According to DFT-PBEsol, Sc₈AlInBi₂N₄ (Imm2, #44) (+3% biaxial strain in (001), no Poisson relaxation) has a DOS within ~0.4 eV of EF of 0.511 states/eV per atom, a total energy per atom referenced to zero strain of 22.14 meV per atom and an average in-plane stress (σxx + σyy)/2 (tensile > 0) of 6.548 GPa.
At the HSE06+D3(BJ) level, Mo₃VS₇Te (Pm, #6) shows a DOS within ~0.4 eV of EF of 0.218 states/eV per atom.
According to optB88-vdW, NbNi2Al8 (Immm) (+3% biaxial strain in the (100) plane) (remark: doubtful: the average over energy may be far from the value at the Fermi level itself, and can even change the other way) has a DOS within ~0.4 eV of EF of 0.319 states/eV per atom.
According to PBEsol+D3(BJ)-ATM, LuB12 (Fm-3m) has a DOS within ~0.4 eV of EF of 0.073 states/eV per atom.
According to optB86b-vdW+U, InCuSe (R-3m) (remark: doubtful: the k-mesh, or the interpolation on it, may be too coarse) has a DOS within ~0.4 eV of EF of 0.295 states/eV per atom.
According to mBEEF, Ca₂FeRu₃Si₂P₂ (Ima2, #46) has a DOS within ~0.4 eV of EF of 0.485 states/eV per atom.
At the r2SCAN-L level, Ta₂WFe intermetallic (P4/mmm, #123) (opposite spins on successive (001) layers) shows a DOS within ~0.4 eV of EF of 0.686 states/eV per atom and a largest local spin magnetic moment μ_spin of 1.098 Bohr magnetons.
According to DFT-PBEsol, MgCu2O3 (Pmmn) (-1% uniaxial strain along [100]) (remark: doubtful: the average over energy may be far from the value at the Fermi level itself, and can even change the other way) has a DOS within ~0.4 eV of EF of 0.356 states/eV per atom.
At the LAK level, nickel monosilicide (NiSi) (C2/c, #15) shows a DOS within ~0.4 eV of EF of 0.332 states/eV per atom.
At the DFT-PBEsol level, chromium silver mercury selenide (Cr₄AgHgSe₈) (F4̄3m, #216) shows a DOS within ~0.4 eV of EF of 0.317 states/eV per atom, a spin polarisation in the vicinity of the Fermi level of 72.32 %, a GH of 17.40 GPa, a Hill-averaged Young's modulus of 48.55 GPa, a single-crystal elastic constant C11 of 96.49 GPa and a single-crystal elastic constant C12 of 67.03 GPa.
According to DFT-PBEsol, iron oxyfluoride (FeOF) (P4₁2₁2, #92) (remark: not the ground state) has a DOS within ~0.4 eV of EF of 0.825 states/eV per atom, a spin polarisation in the vicinity of the Fermi level of -61.02 % and a largest local spin magnetic moment μ_spin of 2.802 Bohr magnetons. As measured, FeOF (tetragonal, P42/mnm) has an ordered moment of 4.8 μB (for Fe, neutron diffraction).
According to DFT-r2SCAN, BeZrIrAl intermetallic (P4̄2m, #111) has a DOS within ~0.4 eV of EF of 0.290 states/eV per atom and a ΔE vs. F4̄3m order of 117.0 meV per atom.
According to OFR2, aluminum vanadium carbide (Al₄V₃C₆) (R3̄m, #166) has a DOS within ~0.4 eV of EF of 0.361 states/eV per atom.
At the DFT-HSE06 level, BaLuP₂O₈ (P3̄m1, #164) ((0001) in-plane biaxial strain of +2%) shows a DOS within ~0.4 eV of EF of 0.687 states/eV per atom, a total energy per atom referenced to zero strain of 5.663 meV per atom and an average in-plane stress (σxx + σyy)/2 (tensile > 0) of 2.790 GPa.
At the OFR2 level, tungsten diselenide (WSe₂) (Pmn2₁, #31) (at 8 GPa) shows a DOS within ~0.4 eV of EF of 0.270 states/eV per atom.
According to DFT-r2SCAN, ScTaCo intermetallic (P4/nbm, #125) (cell parameters taken from TaNbCo) has a DOS within ~0.4 eV of EF of 1.060 states/eV per atom.